First-principles data

Crystal  Space group  Functional  Result
Na<sub>3</sub>AsO<sub>3</sub>S  No. 161  r²SCAN  As–O nearest-neighbor distance 1.69 angstrom; As–S nearest-neighbor distance 2.18 angstrom; Na–O nearest-neighbor distance 2.34 angstrom
Ba(OH)Br (barium hydroxybromide)  No. 186  r²SCAN  O–H nearest-neighbor distance 0.97 angstrom; Ba–O nearest-neighbor distance 2.67 angstrom; H–Br nearest-neighbor distance 3.10 angstrom